First-principles data

* low-density amorphous InGaZnO₄ (5.53 g/cm³), Ga atom (bonded to 4 O; 2.80 Å from the defect) at interstitial H (charge +1; as a hydroxyl; nearest metals Zn at 2.4 Å, Ga at 2.7 Å, Zn at 2.8 Å, Ga at 2.8 Å and Zn at 2.9 Å): r²SCAN (remark: such values missed their lab check; a learned potential made the glass; the sign means little, as η is near 1) quadrupole coupling C_Q of ⁷¹Ga 15.3 MHz, field-gradient asymmetry η 0.96
* a-In-Ga-O (cation ratio In:Ga = 1:5), Ga atom (bonded to 5 O; 3.87 Å from the defect) at an O vacancy holding two H (charge +2; as one H on metal and a hydroxyl; the missing O was bonded to 3 Ga; nearest metals Ga at 1.9 Å, Ga at 1.9 Å, Ga at 3.1 Å, Ga at 3.8 Å and Ga at 3.9 Å): LAK on r2SCAN geometries (remark: such values missed their lab check; a learned potential made the glass) quadrupole coupling C_Q of ⁷¹Ga -31.5 MHz
* a-Ga-Zn-O (cation ratio Ga:Zn = 5:1), Ga atom (with a share of the trapped electrons; neighbours O at 1.89, 1.89 and 1.91 Å; nearest metal Ga at 2.41 Å; 1.41 Å from the defect) at an O vacancy (charge 0; the missing O was bonded to 3 Ga and 1 Zn; nearest metals Ga at 1.4 Å, Ga at 1.8 Å, Zn at 2.6 Å, Ga at 2.8 Å and Ga at 3.5 Å): r²SCAN (remark: such values missed their lab check; a learned potential made the glass; includes a lasting rearrangement of the glass) quadrupole coupling C_Q of ⁷¹Ga 23.7 MHz, field-gradient asymmetry η 0.28
* a-Ga-Zn-O (cation ratio Ga:Zn = 2:1), Ga atom (bonded to 4 O at 1.84 to 1.89 Å) (the lower in coupling of 2 such), pristine structure from quench run 5: r2SCAN with semicore states (remark: such values missed their lab check; a learned potential made the glass) quadrupole coupling C_Q of ⁷¹Ga -18.6 MHz
* amorphous mixed oxide of indium, gallium and zinc in the atomic proportions 1:3:6, Ga atom (bonded to 4 O; 3.81 Å from the defect) at interstitial H (charge -1; as a hydroxyl; nearest metals Ga at 2.5 Å, Zn at 2.7 Å, Ga at 2.8 Å, Zn at 2.9 Å and In at 2.9 Å): r²SCAN (remark: such values missed their lab check; a learned potential made the glass; metals trap two of the electrons, and in HSE06 such forms are almost never as stable as charge +1; includes a lasting rearrangement of the glass) quadrupole coupling C_Q of ⁷¹Ga 12.3 MHz, field-gradient asymmetry η 0.35
* amorphous form of Ga₂O₃, Ga atom (bonded to 4 O; 3.20 Å from the defect) at an O vacancy holding one H (charge -1; as H on metal; the missing O was bonded to 3 Ga; nearest metals Ga at 1.4 Å, Ga at 1.7 Å, Ga at 2.1 Å, Ga at 3.1 Å and Ga at 3.5 Å): LAK on r2SCAN geometries (remark: such values missed their lab check; a learned potential made the glass; metals trap two of the electrons) quadrupole coupling C_Q of ⁷¹Ga -19.2 MHz
* a-In-Ga-O (cation ratio In:Ga = 1:2), Ga atom (bonded to 4 O; 2.91 Å from the defect) at an O vacancy holding two H (charge +2; as one H on metal and a hydroxyl; the missing O was bonded to 2 In and 1 Ga; nearest metals Ga at 1.9 Å, In at 2.3 Å, In at 2.4 Å, In at 3.4 Å and Ga at 3.5 Å): HSE06 on r2SCAN geometries (remark: such values missed their lab check; a learned potential made the glass; includes a lasting rearrangement of the glass) quadrupole coupling C_Q of ⁷¹Ga 8.3 MHz
* amorphous mixed oxide of indium, gallium and zinc in the atomic proportions 2:3:1, Ga atom (bonded to 4 O; 3.09 Å from the defect) at interstitial H (charge -1; as H on metal; nearest metals Zn at 1.6 Å, Zn at 1.8 Å, In at 2.6 Å, Ga at 3.1 Å and Ga at 3.4 Å): r²SCAN (remark: such values missed their lab check; a learned potential made the glass; usually not the lowest form at this charge; includes a lasting rearrangement of the glass) quadrupole coupling C_Q of ⁷¹Ga 18.9 MHz, field-gradient asymmetry η 0.43
* amorphous In-Ga-Zn oxide (In:Ga:Zn = 4:2:3), Ga atom (bonded to 5 O; 3.75 Å from the defect) at an O vacancy with one H 3.5 Å away (charge -1; as H on metal; the missing O was bonded to 3 In and 1 Zn; the metals nearest to the vacant site are In at 1.9 Å, In at 2.2 Å, In at 2.2 Å, In at 2.4 Å and Zn at 2.9 Å): LAK on r2SCAN geometries (remark: such values missed their lab check; a learned potential made the glass; it may ionize in a larger cell; metals trap two of the electrons, and in HSE06 such forms are almost never as stable as charge +1) quadrupole coupling C_Q of ⁷¹Ga 22.3 MHz
* amorphous mixed oxide of indium, gallium and zinc in the atomic proportions 1:4:1, Ga atom (bonded to 4 O; 3.06 Å from the defect) at an O vacancy (charge 0; the missing O was bonded to 3 Ga; nearest metals Ga at 2.2 Å, Ga at 2.3 Å, Ga at 2.3 Å, Zn at 2.8 Å and Ga at 3.1 Å): r²SCAN (remark: such values missed their lab check; a learned potential made the glass; includes a lasting rearrangement of the glass) quadrupole coupling C_Q of ⁷¹Ga -15.4 MHz, field-gradient asymmetry η 0.31
* amorphous mixed oxide of indium, gallium and zinc in the atomic proportions 3:2:1, Ga atom (bonded to 4 O at 1.82 to 1.87 Å) (the higher in coupling of 2 such), pristine structure from quench run 4: LAK on r2SCAN geometries (remark: such values missed their lab check; a learned potential made the glass) quadrupole coupling C_Q of ⁷¹Ga 16.9 MHz
* amorphous mixed oxide of indium, gallium and zinc in the atomic proportions 3:1:1, Ga atom (bonded to 4 O; 3.55 Å from the defect) at interstitial H (charge -1; as a hydroxyl; nearest metals In at 2.7 Å, In at 2.7 Å, In at 2.7 Å, In at 2.8 Å and Ga at 3.1 Å): r²SCAN (remark: such values missed their lab check; a learned potential made the glass; metals trap two of the electrons, and in HSE06 such forms are almost never as stable as charge +1; includes a lasting rearrangement of the glass; the sign means little, as η is near 1) quadrupole coupling C_Q of ⁷¹Ga 11.2 MHz, field-gradient asymmetry η 0.92
* a-In-Ga-O (cation ratio In:Ga = 3:1), Ga atom (bonded to 5 O at 1.84 to 2.25 Å), pristine structure from quench run 8: LAK on r2SCAN geometries (remark: such values missed their lab check; a learned potential made the glass) quadrupole coupling C_Q of ⁷¹Ga -21.5 MHz
* amorphous In-Ga-Zn oxide (In:Ga:Zn = 1:3:2), Ga atom (bonded to 4 O; 3.49 Å from the defect) at an O vacancy (charge 0; the missing O was bonded to 2 Ga and 2 Zn; nearest metals Zn at 1.5 Å, Ga at 1.5 Å, Zn at 2.3 Å, Ga at 2.3 Å and Ga at 3.5 Å): LAK on r2SCAN geometries (remark: such values missed their lab check; a learned potential made the glass) quadrupole coupling C_Q of ⁷¹Ga -20.1 MHz
* amorphous mixed oxide of indium, gallium and zinc in the atomic proportions 1:1:4, Ga atom (bonded to 4 O; 3.30 Å from the defect) at interstitial H (charge +1; as a hydroxyl; nearest metals Zn at 2.4 Å, Zn at 2.4 Å, Zn at 2.4 Å, Zn at 2.6 Å and In at 2.7 Å): LAK on r2SCAN geometries (remark: such values missed their lab check; a learned potential made the glass; includes a lasting rearrangement of the glass) quadrupole coupling C_Q of ⁷¹Ga 15.6 MHz
* a-Ga-Zn-O (cation ratio Ga:Zn = 1:5), Ga atom (bonded to 4 O at 1.82 to 1.89 Å) (the higher in coupling of 2 such), pristine structure from quench run 5: LAK on r2SCAN geometries (remark: such values missed their lab check; a learned potential made the glass) quadrupole coupling C_Q of ⁷¹Ga -13.1 MHz